First-principles data

Neutral antisite U on the Ba sublattice (U_Ba) in double perovskite Ba2UZnO6 (40-atom cell) was studied in DFT (PBEsol), where its computed widest gap near the Fermi level equals 1.526 eV and its computed gap between filled and empty levels equals 0.022 eV. Within DFT (r2SCAN), a K-for-La substitution (K_La) in monoclinic LaTaO4 (1 in 4) is found to have a computed widest gap near the Fermi level of 2.662 eV and a computed gap between filled and empty levels of 0.981 eV.